Simulation summary

- GaIrSe₃ (space group P2₁/m): r2SCAN+rVV10 mh* (DOS) 1.7 m0, 300 K effective density of valence-band states NV 5.4e+19 per cm³, energy offset between the first and second valence bands 0.29 eV
- Sc₄IrAu₂Zn (space group R3̄m): r²SCAN 450 nm reflectance 36 %, 550 nm reflectance 42 %, 633 nm reflectance 50 %, 650 nm reflectance 51 %
- Sr₂Zn₃In (space group Cm): r²SCAN density of states at the Fermi energy 0.45 per eV per atom
- SrNi₆As₂ (space group P4/mmm): r²SCAN cell volume per atom 14.9 Å^3/atom
- Ba₂InO₄ (space group I4/mmm): HSE06 max. abs. magnetic moment per O atom (within atomic spheres) 0.31 Bohr magnetons
- hexagonal NiSe (space group P63/mmc): r²SCAN elastic shear modulus 42.2 GPa, Young's modulus of elasticity 110 GPa, Poisson's ratio 0.31, ρ 7.08 g/cc, bulk modulus −V(∂P/∂V) 95.3 GPa, universal anisotropy index A^U 0.07; vs lab value: density = 7.2 g/cm³ (hexagonal, 298 K)
- TiNbAlC (space group P-3m1): r²SCAN Ti-3d N(EF) per eV per Ti atom 0.36, Nb-4d N(EF) per eV per Nb atom 0.54, Al-3p N(EF) per eV per Al atom 0.074, C-2p N(EF) per eV per C atom 0.036
- Y₂CuZn₅ (space group Cmcm): r²SCAN formation energy per atom -0.34 eV per atom
- Sc5CoIr4 (space group P4/mmm): r²SCAN wavelength of the dip in R(λ) 410 nm, reflectance at the dip 35 %
- NaCuZrTe2S (space group C2/m): r²SCAN average Bader volume per Na atom 10.2 Å³, average Bader volume per Cu atom 14.6 Å³, average Bader volume per Zr atom 14.3 Å³, average Bader volume per Te atom 38.6 Å³, average Bader volume per S atom 30.6 Å³
- C₈H₈CuN₆O₄ (space group P2₁/c): r2SCAN+rVV10 magnetization 0.044 T
- V₅Cr₄Pd (space group P4/mmm): r²SCAN unscreened Drude plasma energy 3.91 eV, minimum principal-axis bare plasma energy ħω_p,min 2.80 eV, lowest bulk plasmon energy 10.58 eV, solar absorptance αs (opaque) 41 %, luminous transmittance T_lum for a 10 nm thin film 15 %, energy width ΔE of the hyperbolic window 0.00 eV